| Compound | Symmetry | Case | Theory | Remark | Result |
|---|---|---|---|---|---|
| otherwise H-covered Ge(110) | - | band of the Ge-H stretch of GeH bonded to three Ge (one mode per cell) at the reacting site before the step SiH3CH3(g) → SiH2CH3* + H* (at two bonded surface atoms (bare Ge and bare Ge)), 1.4 nm² cell | r2SCAN+rVV10 | not checked against measurements; this method's intensities are noisy on Si and Ge, and weak ones by twofold or more | infrared band strength per cell for out-of-plane polarisation 12 km/mol |
| diamond cubic Si | #227 | complex formed by a H interstitial defect and an Ag substitutional (H_i–Ag_Si), net spin 2 μB at charge 0 and 1 μB at charge -1 | HISS | the spin is unsure; this method missed its lab check | (0/-) defect level above the top of the valence band 0.96 eV; (0/-) defect level below the bottom of the conduction band 0.46 eV |
| rearranged form of amorphous SiO2 with F | - | one impact of a neutral 5 eV Cl atom, incident along the normal, aimed at a point 0.1 Å from the highest Si atom, on a line that passes 0.89 Å from F 0.8 Å above the top and 0.10 Å from Si 0.4 Å below the top, slab at 0 K, depths below the host's highest atom, negative above it | r2SCAN molecular dynamics | one trajectory, not a mean; a learned potential made the glass | projectile dNN (t = 1.3 fs) 3.26 Å; projectile dNN (t = 13.3 fs) 2.65 Å; projectile dNN (t = 25.4 fs) 2.08 Å; projectile dNN (t = 35.2 fs) 1.85 Å; projectile dNN (t = 42.4 fs) 1.96 Å; projectile dNN (t = 70.4 fs) 2.12 Å |
| Na3Pt4Ge4 | #217 | r2SCAN structure | HSE06 + Boltzmann transport with a constant mean free path | not checked against measurements | orbital contribution to the transverse MR ratio (3-axis avg., B·λ = 100 T·nm) 2.3 %; orbital contribution to the transverse MR ratio (3-axis avg., B·λ = 1000 T·nm) 40 %; relative resistivity change from orbital motion in a longitudinal magnetic field, averaged over three axes at Bℓ = 100 T nm 1.2 %; relative resistivity change from orbital motion in a longitudinal magnetic field, averaged over three axes at Bℓ = 1000 T nm 20 % |
| the reaction NH3* + Br* → NH2* + HBr* on Si-terminated C54-TiSi2(111) | - | - | harmonic transition-state theory on r2SCAN+rVV10//rev-vdW-DF2 | the same calculation in rev-vdW-DF2 missed its lab check on barriers | log₁₀(k1/s⁻¹), forward step, per site with θ = 1 for each adsorbed reactant, T = 200 °C 1.3; log₁₀(k1/s⁻¹), forward step, per site with θ = 1 for each adsorbed reactant, T = 300 °C 3.3; log₁₀(k1/s⁻¹), forward step, per site with θ = 1 for each adsorbed reactant, T = 400 °C 4.7; base-10 logarithm of the per-site reverse rate constant in s⁻¹ at 300 °C and unit coverages 9.4 |
| amorphous 5:1:6 indium-gallium-zinc oxide | - | Ga atom (neighbours O at 1.81, 1.82 and 1.84 Å; H at 1.67 Å; nearest metal In at 3.12 Å; 1.66 Å from the defect) at an O vacancy holding two H (charge +2; as one H on metal and a hydroxyl; the missing O was bonded to 2 In and 1 Ga; nearest metals Ga at 1.7 Å, In at 2.1 Å, Zn at 3.2 Å, In at 3.3 Å and Zn at 3.4 Å) | LAK ΔSCF on r2SCAN geometries | not checked against measurements; a learned potential made the glass; without the cell's charged background, about 0.2 eV higher per unit of positive charge | XPS chemical shift ΔEb of the Ga 2p level relative to its mean in the defect-free film 0.35 eV |
| N vacancy close to the GaN(0001)/Al2O3 interface | - | 1.5 Å into the GaN from interface 1, the Ga face, (0001), of GaN against Al2O3, at a site bonded to 4 Ga | DFT (r2SCAN) | one site in one model; not converged with the cell's size; the same calculation in HSE06 missed its lab check | U_eff (q = -1) 1.25 eV; U_eff (q = -2) 0.10 eV |
| beta-Si3N4 | - | Sb replacing N (Sb_N), on the N site with 3 Si neighbours at a mean 1.74 Å, net spin 0 μB at charge 0 and 1 μB at charge -1 | DD-r2SCAN + one-dimensional multiphonon theory with HSE06 coupling | it has rearranged away from the named sites; one charge is never the lowest (negative U); the carrier changes its orbital on the way; from an extrapolated curve; near or past the s-wave limit, so it only shows fast capture; such values missed their lab check badly, and real capture can be far faster | direct multiphonon electron capture cross-section at room temperature, charge state 0 6.8e-14 cm² |
| clean surface of InGaZnO4 in the amorphous phase | - | C atom (in CH3Al; bonded to 3 H and Al) of the adsorbed product of the step AlMe2* → AlMe* + Me* (earlier: AlMe3 monomer dissociates at its bond to Me), coverage 0.86 per nm² | r2SCAN ΔSCF on r2SCAN+rVV10 geometries | its lab check passed, but had no case like this; one small patch, and a learned potential made the glass; the product may have lower forms | carbon 1s ionisation energy referred to the adsorbate-free surface's vacuum level after calibration against a single measured line 289.49 eV |
| hydroxyl-covered monoclinic ZrO2(001) with a bridging OH density of 7.5 × 10¹⁴ cm⁻² | - | Mo atom (in ClMoO2; bonded to 2 O and Cl, and to 3 O of the surface) of the adsorbed product of the step O-H* + MoO2Cl2 → O-MoO2Cl* + HCl, coverage 0.93 per nm² | r2SCAN+rVV10 | the product may have lower forms | shortest Mo–O bond length 1.69 Å; Mo-O bond length (max) 1.75 Å; d(Mo–Cl) 2.39 Å; d_min(Mo_ads–O_surf) 1.97 Å; length of the longest bond from molybdenum to surface oxygen 2.22 Å; height h above the top non-H atom of the adsorbate-free slab 0.9 Å |
| Al(NMe2)3 adsorbed on hydroxylated anatase TiO2(001), with 4.7 terminal OH per nm² | - | coverage 0.78 per nm², intact | r2SCAN+rVV10 | the real surface's reconstruction is left out; at best metastable, as a reacted form is lower in r2SCAN+rVV10 | shortest bond from adsorbate N to surface Ti 2.29 Å; shortest bond from adsorbate Al to surface O 1.84 Å; length of the shortest O-H···N H-bond, measured from the surface H atom to the acceptor 1.66 Å; largest Δr(Al–N) upon adsorption 0.143 Å; largest Δr(C–N) upon adsorption 0.036 Å; largest Δr(C–H) upon adsorption -0.010 Å |
| bare (111) surface of Cu2O | - | ordered monolayer of the sulfonic acid C10H5F17O3S (R-SO3H → RSO3* + H*, R = 1H,1H,2H,2H-perfluorodecyl, H* on a surface anion), 1.61 molecules per nm², 1 per cell | r2SCAN+rVV10 on rev-vdW-DF2 geometries | this kind of calculation missed its lab check; such changes were mostly too negative; a non-stoichiometric surface may be more stable; includes a rearrangement of the surface | coating-induced vacuum level shift without band bending 0.19 eV |